DFT results

surface site with coordination number 5 on α-AlF3(01-12), reaction Al* + 3 F* → Al vacancy + AlF3(g) at a top Al atom (originally bonded to 5 F), 1.92 nm² cell / rev-vdW-DF2//r2SCAN+rVV10 (remark: not checked against measurements) / energy cost of releasing the etch product from the surface into the gas phase: 4.76 eV
AlN (aluminum nitride), substitutional O impurity at the N site, charge 0, spin 1/2, about Cs symmetry, nucleus: Al with 3 N at 1.86 to 1.87 Å and 1 O at 1.87 Å, 3.2 Å from the atom with the most spin / hybrid DFT (HSE06) (remark: this charge is never the stable one; the isotropic part lacks core polarization) / principal ²⁷Al hyperfine coupling of smallest magnitude: 16.0 MHz / ²⁷Al principal hyperfine constant Aii (middle in magnitude): 16.4 MHz / aluminum-27 A-tensor principal value with the largest magnitude: 20.9 MHz